Q: What does SevenNet-l3i5 (machine-learned potential) give for Al4Ni3Ru2Ti [P4mm]?
A: The average volume per atom is 13.0 A^3/atom.

Task: estimate the r2SCAN meta-GGA result for the (110) surface of Ti8Nb [I4/mmm] (12.3 Å film).
Answer: surface energy 1.82 J/m2

Q: What does GGA-PBEsol give for a Ni3Pd(010) slab [C2/m] (7.7 Å slab)?
A: The avg. NN distance rNN is 2.410 Å, the separation of the film's two opposite outermost atomic planes is 6.563 Å and the shortest interatomic distance is 2.361 Å.

Task: estimate the GGA-PBEsol result for As6BIn5 [Pm].
Answer: formation enthalpy -0.02 eV/atom

Task: estimate the HSE06 hybrid DFT result for a F6KRb2Rh(110) slab [Fm-3m] (6.3 Å slab).
Answer: surface energy 0.31 J/m2

Q: What does r2SCAN meta-GGA give for an OsP4Ru(110) slab [P2/m] (12.6 Å slab)?
A: The surface energy is 1.70 J/m2.

Q: What does r2SCAN+SOC give for a neutral vacancy on the sulfur sublattice (V_S) in AsCu3S4 [P-43m] (32-atom cell, μi = μi(pure element)) (remark: doubtful: it includes the strain energy of another functional's geometry)?
A: The E_form is 0.98 eV.

Task: estimate the r2SCAN meta-GGA result for a 2D slab of HfSe3TeTi [Pm] (1 ML) (remark: doubtful).
Answer: work function φ 5.12 eV

Q: What does HSE06 hybrid DFT give for BiF4Li [I41/a]?
A: The formation enthalpy is -2.67 eV/atom.

Task: estimate the r2SCAN meta-GGA result for a (110)-cut slab of Ga2PdRu (ca. 9 Å thick, outermost gallium exchanged for aluminum).
Answer: work function φ 4.86 eV

Task: estimate the r2SCAN meta-GGA result for a neutral vacancy on the gadolinium sublattice (V_Gd) in GdH3 [P-3c1] (supercell of 24 atoms, under gadolinium-rich conditions) (remark: doubtful: it includes the strain energy of another functional's geometry).
Answer: E_form 7.36 eV

Task: estimate the PET-MAD-S 1.6 (machine-learned potential) result for Pb5STe4 [C2/m].
Answer: average volume per atom 33.3 A^3/atom